Computed values

[BEEF-vdW] Au-Ni-Sn compound Au2NiSn (#129) (remark: without LO-TO splitting): top zone-centre optical mode = 179 cm⁻¹
[SCAN] Lu-Bi compound LuBi (#221) (remark: doubtful): Fermi velocity averaged over the Fermi surface = 5.088 10⁵ m/s
[DFT (PBEsol)] Cr-Cu-Al compound CrCu3Al2 (#65): mass per unit volume = 6.383 g/cm³, mean nearest-neighbour distance = 2.571 Å, unit-cell parameter a = 3.862 Å, lattice parameter b = 11.65 Å, cell length c = 3.429 Å, mean distance between the Cu site and its first-shell neighbors = 2.713 Å
[LAK] TeAsI (#12): hole effective mass (harmonic mean over directions) = 0.899 m_e
[DFT (PBEsol)] Ti-V-W compound TiV2W (#71), under biaxial strain of -2% in the (100) plane: volume per atom = 14 Å3/atom
[DFT-LDA] Au5InF8 (R-3m): formation energy per atom = -1.0 eV per atom
[DFT (PBEsol)] Ag5NO4Se (#129): near-Fermi-level density of states (DOS, window half-width ≈ 0.4 eV) = 0.079 states/eV per atom
[r2SCAN meta-GGA] ScPt6Ag (P4/mmm), +1.6% biaxial strain in the (001) plane: volume per atom = 16 Å3/atom
[r2SCAN meta-GGA] Cr-Fe-Al compound CrFe5Al2 (#139) (remark: doubtful: it relaxed to a cell whose proportions differ from the given one's by over 8%; without LO-TO splitting): top zone-centre optical mode = 353 cm⁻¹
[PET-OMat-S (machine-learned potential)] Gd2Ni8AlGe (gadolinium nickel aluminum germanide) (#71): volume per atom = 14 Å3/atom
[r2SCAN meta-GGA] Mg4CuGa (I422), at 2 GPa: near-Fermi-level density of states (DOS, window half-width ≈ 0.2 eV) = 0.336 states/eV per atom
[r2SCAN+SOC] Ba-Sr-Pd compound BaSr3Pd (#107): calculated band-gap energy = 0.0 eV